C$_{7}$Sc$_{6}$Ta$_{2}$ (space group No. 212), point defect H$_\text{i}$ by r²SCAN -> binding energy of one added H atom 1.34 eV, volume that one added H atom takes up -2.9 Å³, change of the cell's net moment with one H atom added 0.00 μB